At the r2SCAN level, C27H20OS2 (P-1) shows a hole conductivity effective mass (directional harmonic mean) of 5.365 mₑ. At the r2SCAN level, Zn2SnO4 (C2/m) shows a ρ_calc of 5.964 g/cm3, a mean nearest-neighbor separation of 1.939 Å, a unit-cell parameter a of 10.92 Å, a b-axis length of 3.234 Å, a lattice parameter c of 5.221 Å and an interaxial angle β in the conventional cell of 108.9 degrees. As measured, Zn2SnO4 (spinel, Fd-3m) has a density of 6.393 g/cm³ (X-ray density). According to BLYP, TaW6Co (P4/mmm) has a mean density of states in a window of roughly ±0.2 eV centred on EF of 0.727 states/eV per atom, a spin polarization near the Fermi level of -17.38 % and a maximum spin magnetic moment on a single atom of 1.198 Bohr magnetons. At the r2SCAN level, Ag2PbSiO4 (P-6m2, #187) shows an average volume per atom of 15.5 Å³ per atom. According to SG4, Cu5Al4 intermetallic (I4/mmm, #139) (remark: doubtful: it includes the strain energy of another functional's geometry) has an enthalpy of formation of -0.16 eV/atom. According to PBEsol, Zr3HfSb2As2 (P-6m2) has an average volume per atom of 21.6 Å³ per atom. At the SevenNet-0 (machine-learned potential) level, Ni2SbAsO8 (Imm2, #44) shows a lowest q = 0 optical phonon frequency ν_opt (minus sign if imaginary) of 94.63 cm^-1. At the MACE-MPA-0 (machine-learned potential) level, Hf5ZrS3 (hafnium zirconium sulfide) (R3, #146) shows an average volume per atom of 19.3 Å³ per atom. At the r2SCAN level, Pb4CaO5 (lead calcium oxide) (I4/m, #87) shows a bulk modulus B of 46 GPa. According to r2SCAN+rVV10, LaInSe3 (lanthanum indium selenide) (R3m, #160) has an electron effective mass m* of 0.21 mₑ. At the GLLB-SC level, anatase TiO2 (+1.12% shear strain between [001] and [100]) shows a hole conductivity effective mass (directional harmonic mean) of 1.843 mₑ. Experiment gives unstrained TiO2 (anatase, I41/amd) a hole mass of 0.8 m_e. At the r2SCAN level, C4H8N2O4 (C2/m) (remark: doubtful: it includes the strain energy of another functional's geometry) shows an enthalpy of formation of -0.58 eV/atom.